{"compound": "Y3Sc4InN8", "space_group": "P-4m2, #115", "system": "neutral vacancy on the N sublattice (V_N) (site 4 of 4), 32-atom cell, from the pure elements", "method": "r²SCAN+D3(BJ)", "formation energy [eV]": 3.30}
{"compound": "Ca3Ag2F8", "space_group": "P2/m, #10", "method": "HSE03+SOC", "CBM effective mass [mₑ]": 0.93}
{"compound": "HfPdNiAl", "space_group": "P-6m2, #187", "method": "PET-OMat-S (machine-learned potential)", "Hill shear modulus [GPa]": 57.51, "Young's modulus E in the Hill approximation [GPa]": 153.1, "C11 [GPa]": 230.6, "C12 [GPa]": 121.5, "C13 [GPa]": 99.60, "C33 [GPa]": 253.1}
{"compound": "CaMg2CdTe4", "space_group": "I4/mmm, #139", "method": "PET-MAD-S 1.6 (machine-learned potential)", "bulk modulus [GPa]": 45}
{"compound": "CaMgHg2Al2", "space_group": "C2/m, #12", "method": "PET-MAD-S 1.6 (machine-learned potential)", "mean atomic volume [Å^3/atom]": 21.5}
{"compound": "Ba2MgAu4Ge3", "space_group": "P-4m2, #115", "system": "neutral Au-on-Ge antisite (Au_Ge) (4-fold site), 30-atom cell, from the pure elements", "method": "hybrid DFT (HSE06)", "remark": "doubtful: it includes the strain energy of another functional's geometry", "formation energy [eV]": 0.29}
{"compound": "Mn2AsSb", "space_group": "P-6m2, #187", "method": "DFT (r2SCAN)", "formation enthalpy [eV per atom]": -0.32}
{"compound": "L12 YbIn3(111) surface", "system": "7.9 Å film", "method": "DFT-PBEsol", "workfunction [eV]": 3.75}
{"compound": "Pt5Cu3", "space_group": "P1, #1", "system": "Zn dopant on a Pt site (Zn_Pt) (site 4 of 5), 1 in 15", "method": "DFT (r2SCAN)", "energy of substitution [eV]": -0.92}
{"compound": "Ba5Bi2O2", "space_group": "C2/m", "system": "(010) surface, 5.5 Å film", "method": "DFT (r2SCAN)", "E_surf [J/m²]": 0.41}
{"compound": "Sr2PdCuAs2(11-20) surface", "space_group": "P-6m2, #187", "system": "4.2 Å film", "method": "DFT-PBEsol", "remark": "doubtful", "DOS near E_F (about ±0.2 eV) [states/eV per atom]": 0.889}
{"compound": "Mg2HgZnSe4", "space_group": "I-42m, #121", "method": "DFT-PBEsol", "CBM effective mass [mₑ]": 0.11}
{"compound": "Sc5Ru4Pt", "space_group": "P4/mmm, #123", "method": "PET-OMat-S (machine-learned potential)", "C44 [GPa]": 41.30, "Poisson's ratio from the Hill-averaged bulk and shear moduli": 0.343, "v_L (polycrystal) [km s⁻¹]": 4.983, "shear sound speed (polycrystalline) [km s⁻¹]": 2.436, "elastic Debye temperature θ_D [K]": 318.2}
{"compound": "stannite-type copper zinc germanium selenide", "method": "DFT-PBEsol", "formation enthalpy [eV per atom]": -0.34}
{"compound": "HfTi3P5", "space_group": "Cm, #8", "method": "DFT (r2SCAN)", "DOS near E_F (about ±0.4 eV) [states/eV per atom]": 0.367, "enthalpy of mixing ΔH_mix from the I4/m end members Ti4P5 and Hf4P5 [meV atom⁻¹]": 16.76}
{"compound": "Zr2Cr3Si", "space_group": "P63/mmc", "system": "neutral Zr vacancy, 36-atom cell", "method": "DFT (LDA)", "DOS near E_F (about ±0.4 eV) [states/eV per atom]": 0.931}